Calculated properties

At the PBEsol level, the band of the symmetric N-H stretch of weakly hydrogen-bonded NH2 bonded to Si (5 modes per cell) at the reacting site before the step Ru(dmbd)(CO)3 → Ru(dmbd)(CO)2* + CO (dmbd = 2,3-dimethylbutadiene) on β-Si₃N₄(0001) (NH₂: 6.0 nm⁻², NH: 6.0 nm⁻²) (cell area 1.5 nm²) (remark: not checked against measurements) shows an IIR per cell (E ⊥ surface) of 11 km/mol.
According to r2SCAN+rVV10, the band of the antisymmetric deformation of CH3 bonded to In (4 modes per cell) at the reacting site after the step Hf-O-H* + InMe3 → Hf-O-InMe2* + CH4 (earlier: HfCl4 binds at O-H and loses Cl as HCl, then H2O replaces the grafted group's Cl with OH, releasing HCl (three times)) on α-cristobalite SiO2(101) with 4.9 single silanols per nm² (1.6 nm² cell) (remark: not checked against measurements; the product may have lower forms) has an IIR per cell (E ⊥ surface) of 0.6 km/mol.
At the PBEsol level, the band of the As-H stretch of AsH2 bonded to Si (the higher in wavenumber of 2 such; one mode per cell) at the reacting site after the step AsH3(g) → AsH2* + H* (at the two atoms of one dimer (bare Si and bare C)) on clean, 2×1-reconstructed (001) face of silicon (cell area 2.4 nm²) (remark: not checked against measurements; the product may have lower forms; rough, from few k-points) shows a sum of the two in-plane components of the infrared intensity per cell of 27 km/mol.
At the rev-vdW-DF2 level, the band of the bend of OH bonded to two Zn (the lower in wavenumber of 2 such; one mode per cell) at the reacting site after the step O-H* + SiH3(NiPr2) → O-SiH3* + HNiPr2 on amorphous InGaZnO₄ surface model (OH coverage = 6.9 nm⁻²) (cell area 1.2 nm²) (remark: not checked against measurements; one small patch, and a learned potential made the glass; the product may have lower forms; less sure, as it couples to atoms that were held) shows an IIR per cell (E ⊥ surface) of 9.8 km/mol.